{"compound": "CuGaW2O8", "space_group": "C2/c", "system": "Zn substituting for Ga, 1 in 4", "method": "DFT (PBEsol)", "net spin moment of the cell [μB]": 1, "largest spin moment on one atom [μB]": 0.221}
{"compound": "CaMgSc2Zn4", "space_group": "R-3m, no. 166", "method": "DFT (PBEsol)", "volume [Å³/atom]": 18.8}
{"compound": "Ag2ZrCl6", "space_group": "R-3, no. 148", "method": "DFT (PBEsol)", "bulk modulus [GPa]": 15}
{"compound": "Sr4TiCoO8", "space_group": "Cmmm, no. 65", "system": "N on the O site (next to 1 Co), 1 in 16", "method": "r2SCAN+rVV10", "computed widest gap near the Fermi level [eV]": 0.570, "computed gap between filled and empty levels [eV]": 0.570}
{"compound": "K2NiF4-type Rb2NiF4", "system": "Fe on the Ni site, 1 in 4", "method": "r2SCAN meta-GGA", "lattice constant a [Å]": 4.113, "lattice constant c [Å]": 13.64, "mean distance from the doped site to its 6 nearest neighbours [Å]": 2.066, "change in volume per atom [%]": 1.450}
{"compound": "NbPdSi", "space_group": "Pnma", "system": "Li substituting for Si, 25% Li", "method": "rev-vdW-DF2", "density of states within about 0.4 eV of the Fermi level [states/eV per atom]": 0.564}
{"compound": "Y6LaSbO12", "space_group": "R-3, no. 148", "method": "PBE0-1/3", "remark": "doubtful: it includes the strain energy of another functional's geometry", "energy of mixing from Y3SbO6 and Y3LaO6 in the R-3 structure [meV/atom]": 9.804}
{"compound": "Ti5GaSb2", "space_group": "I4/mcm, no. 140", "method": "DFT (PBEsol)", "bulk modulus [GPa]": 131}
{"compound": "Mg3ZnAl3Ge2", "space_group": "P31m, no. 157", "system": "neutral missing Al atom, 27-atom cell, from the pure elements", "method": "DFT-LDA", "remark": "doubtful: it includes the strain energy of another functional's geometry", "defect formation energy [eV]": 0.53}
{"compound": "Ba3LaTi4O12", "space_group": "P4/mmm, no. 123", "method": "r2SCAN meta-GGA", "density of states within about 0.4 eV of the Fermi level [states/eV per atom]": 0.193}
{"compound": "Hf6ZrNbN8", "space_group": "P3m1, no. 156", "method": "r2SCAN meta-GGA", "energy of formation [eV/atom]": -1.87}
{"compound": "NiAgAl3", "space_group": "R3m, no. 160", "method": "MACE-MPA-0 (machine-learned potential)", "volume [Å³/atom]": 15.4}
{"compound": "SrNiSi2", "system": "slab model of the (11-20) surface, about 10 Å thick (on the ordered crystal's own axes), with Ir for the outermost Ni", "method": "vdW-DF2", "computed band gap [eV]": 0.00}
{"compound": "BaPdGa", "space_group": "P63/mmc", "system": "neutral O interstitial, 24-atom cell", "method": "HSE06 hybrid DFT", "density of states within about 0.4 eV of the Fermi level [states/eV per atom]": 0.572}
{"compound": "FeCo3Al2", "space_group": "P4/mmm, no. 123", "system": "neutral missing Fe atom, 24-atom cell, from the pure elements", "method": "HSE06 hybrid DFT", "remark": "doubtful: it includes the strain energy of another functional's geometry", "defect formation energy [eV]": 4.36}
{"compound": "beta-sodium azide (11-20)", "system": "10.9 Å film", "method": "r2SCAN+rVV10", "surface energy [J/m2]": 0.33}
{"compound": "Sc3PtNi2", "space_group": "P4/mmm, no. 123", "method": "HSE06 hybrid DFT", "density of states within about 0.4 eV of the Fermi level [states/eV per atom]": 0.499}
{"compound": "CaPdAgSi2", "space_group": "I-4m2", "system": "(100) surface, 10.5 Å film", "method": "r2SCAN meta-GGA", "density of states within about 0.2 eV of the Fermi level [states/eV per atom]": 0.494}
{"compound": "La2CrO6 (001)", "space_group": "C2/c, no. 15", "system": "12.0 Å film", "method": "DFT (PBEsol)", "electron affinity [eV]": 3.33}
{"compound": "Al8C2S7O", "space_group": "Cm", "method": "DFT (PBEsol)", "remark": "doubtful: the cell and its end members may not have kept one structure", "energy of mixing from Al4CO4 and Al4CS4 in the Cmc21 structure [meV/atom]": 68.95}
{"compound": "Fe2PtNi", "space_group": "I4/mmm, no. 139", "system": "Al on the Fe site, 1 in 16", "method": "HSE06 hybrid DFT", "remark": "doubtful: the cells may be in different spin or electronic states, so their differences needn't come from the stated change", "density of states within about 0.4 eV of the Fermi level [states/eV per atom]": 0.296, "spin polarisation near the Fermi level [%]": -37.52, "largest spin moment on one atom [μB]": 3.398}
{"compound": "Pb2CdSnTe4", "space_group": "P4mm", "system": "(110) surface, 9.5 Å film", "method": "HSE06 hybrid DFT", "ionization energy [eV]": 4.41}
{"compound": "Ta3WMo8", "space_group": "P1", "system": "neutral Ta vacancy (site 2 of 3), 24-atom cell", "method": "DFT (PBEsol)", "density of states within about 0.4 eV of the Fermi level [states/eV per atom]": 0.677}
{"compound": "cesium bromodiiodide", "space_group": "Pnma, no. 62", "system": "neutral Br self-interstitial, 32-atom cell, from the pure elements", "method": "r2SCAN+D3(BJ)", "remark": "doubtful: the cell, or its vacuum, may be too small for this result", "defect formation energy [eV]": 0.21}